First-principles data

| compound | space group | system | theory | remark | result | experiment |
|---|---|---|---|---|---|---|
| tetragonal CaCuMgSi2 | No. 119 | - | DFT-HSE06 | - | formation energy -0.33 eV per atom | - |
| orthorhombic Nb3CN2 | No. 38 | - | DFT (LDA) | - | density of states within about 0.2 eV of the Fermi level 0.262 states/eV per atom | - |
| hexagonal CaLiP | No. 194 | - | GW (G₀W₀@r²SCAN) | - | calculated band gap 2.59 eV | - |
| Sc3In2AlN6 | P-3m1 | - | PET-OMAD-S (machine-learned potential) | - | shear modulus (Hill average) 105.7 GPa; Young's modulus (Hill average) 268.8 GPa; elastic constant C11 366.1 GPa; elastic constant C12 128.4 GPa; elastic constant C13 101.2 GPa; elastic constant C33 374.2 GPa | - |
| monoclinic Hf2Zr2Se4STe3 | No. 6 | - | r²SCAN+D3(BJ) | - | density of states within about 0.4 eV of the Fermi level 0.150 states/eV per atom; highest zone-centre vibration of the computed cell 295.8 cm⁻¹ | - |
| tetragonal SnGeSi4 | No. 119 | +1.2% shear, axes [110] and [001] | DFT-r2SCAN | - | energy relative to the unstrained cell 0.681 meV/atom; shear stress 0.804 GPa | - |
| CdHgS2 | R3m | at 1.5 GPa | Stillinger-Weber (force field) | without LO-TO splitting | highest zone-center phonon frequency 382 cm⁻¹ | - |
| B2 CoGa | No. 221 | +3% (111) biaxial strain | DFT (LDA) | without LO-TO splitting | highest zone-center phonon frequency 270 cm⁻¹ | - |
| Ba2CaLaSb2 | P-4m2 | - | PET-MAD-S 1.6 (machine-learned potential) | - | volume 37.6 Å³ per atom | - |
| hexagonal Li5Ag | No. 189 | - | DFT-HSE06 | - | formation energy -0.08 eV per atom | - |
| trigonal Sn3S4Te2 | No. 164 | - | DFT (LDA) | - | volume 24.3 Å³ per atom | - |
| CsRbHCl | R3m | +1.6% biaxial strain in the (0001) plane, other dimensions held | LC-ωPBE | - | lowest optical phonon at the zone centre (negative if imaginary) 46.40 cm⁻¹ | - |
| ScSn2NbO6 | Amm2 | - | DFT-r2SCAN | - | hole mass (harmonic mean over directions) 0.599 m_e; shear modulus (Hill average) 37.72 GPa; Young's modulus (Hill average) 100.1 GPa; Poisson's ratio (Hill average) 0.327; longitudinal speed of sound in a polycrystal 5.135 km/s | - |
| orthorhombic Ge2N2O | No. 36 | - | DFT-HSE06 | - | calculated band gap 4.43 eV | - |
| BaIrRhP2 | I-4m2 | - | r²SCAN-L | - | volume 20.0 Å³ per atom | - |
| rock-salt GaN | Fm-3m | -2% uniaxial strain along [001] | AM05 | - | calculated band gap 0.41 eV | unstrained GaN (wurtzite, P63mc): band gap = 3.39 eV (298 K) |
| rhombohedral Ni4Au | No. 166 | - | DFT-r2SCAN | - | lowest optical phonon at the zone centre (negative if imaginary) 54.12 cm⁻¹ | - |
| tetragonal Mg6SnAl | No. 123 | - | optB88-vdW | - | formation energy -0.08 eV per atom | - |
| hexagonal LaZrB4 | No. 191 | - | DFT (LDA) | - | density of states within about 0.2 eV of the Fermi level 0.318 states/eV per atom; shear modulus (Hill average) 176.6 GPa; Young's modulus (Hill average) 404.8 GPa; elastic constant C11 422.0 GPa; elastic constant C12 56.37 GPa; elastic constant C13 87.76 GPa | - |
| orthorhombic SrCaAu2P2 | No. 44 | - | PET-OMat-S (machine-learned potential) | - | shear modulus (Hill average) 32.54 GPa; Young's modulus (Hill average) 83.66 GPa; highest zone-centre vibration of the computed cell 303.8 cm⁻¹; energy of mixing from SrAuP and CaAuP in the P63/mmc structure 9.850 meV/atom; Poisson's ratio (Hill average) 0.285; longitudinal speed of sound in a polycrystal 3.882 km/s | - |
| Ba2V3O9 | P21 | +1% biaxial strain in the (001) plane, other dimensions held | DFT-r2SCAN | without LO-TO splitting | highest zone-center phonon frequency 948 cm⁻¹ | - |
| trigonal LaYO3 | No. 156 | -1.5% (0001) biaxial strain | HSE06+BSE | doubtful | binding energy of the lowest direct exciton 0.666 eV; energy of the lowest bright exciton 5.333 eV; refractive index at 589 nm with excitons 2.193 | - |
| rhombohedral ScInN2 | No. 166 | pressurized to 3 GPa | revTPSS | - | volume 12.0 Å³ per atom | - |
| tetragonal NbAu2Ag | No. 123 | - | PET-OMAD-S (machine-learned potential) | - | formation energy -0.12 eV per atom | - |